Computed values

Crystal & Space group & System & Theory & Remark & Result \\
\hline
HfPtS$_{4}$ & P2/m & (001) biaxial strain, ε = -0.8% & optB88-vdW & - & hole mass (harmonic mean over directions) 0.600 m_e; energy relative to the unstrained cell 0.919 meV/atom; mean in-plane stress, positive in tension -0.922 GPa \\
TaVO$_{5}$ & P2$_{1}$/m & (001) biaxial strain, ε = +2.4% & PBE+D3(BJ) & doubtful & hole mass (harmonic mean over directions) 2.167 m_e \\
Ca$_{2}$TiSnO$_{6}$ & Fm$\bar{3}$m & - & DFT-PBEsol & doubtful & hole mass (harmonic mean over directions) 1.085 m_e \\
Zr$_{3}$Ge$_{3}$N$_{8}$ & C2 & (100) biaxial strain, ε = +0.5% & DFT-PBEsol & - & hole mass (harmonic mean over directions) 0.932 m_e; energy relative to the unstrained cell 0.267 meV/atom; mean in-plane stress, positive in tension 0.768 GPa \\
beta-silicon nitride & - & - & mBJ & - & hole mass (harmonic mean over directions) 1.320 m_e \\
BaTiO$_{2}$S & P4/mmm & lattice fixed to that of PbTiO$_{2}$S & DFT-r2SCAN & - & hole mass (harmonic mean over directions) 0.514 m_e \\
YInGa$_{4}$Al$_{2}$N$_{8}$ & Pm & - & DFT (LDA) & - & hole mass (harmonic mean over directions) 0.868 m_e \\
Li6HgO4 & P42/nmc & - & SCAN & - & hole mass (harmonic mean over directions) 2.411 m_e \\